Calculated properties

formula  symmetry  method  remark  magnetic moment per atom [μ_B/atom]
Ti₂Pb₂C  P6₃/mmc  DFT-r2SCAN  -  0.00
Sr₄LaRh₁₂  I4̄m2  DFT-r2SCAN  -  0.12
Sr₂Eu₂P₂O  I4/mmm  r²SCAN+rVV10  the magnetic order is undecided  2.00
Ti₂N₂IBr  Pmmn  DFT-r2SCAN  -  0.00
HfMnIr₂  Pmmm  DFT-r2SCAN  -  0.00
Rb₂SiOSe₂  C2/m  HSEsol  -  0.00
CdSiP₂  Pmc2₁  DFT-r2SCAN  -  0.00
Cs₂KScF₆  Fm3̄m  DFT-HSE06  -  0.00
Ag₂Nb₄O₁₁  P1̄  DFT-r2SCAN  -  0.00
GdNiGa₄  Cmcm  DFT-r2SCAN  -  0.00
GdRhBi  F4̄3m  DFT-r2SCAN  -  2.53
CsLiIn  I4̄2m  DFT-r2SCAN  -  0.00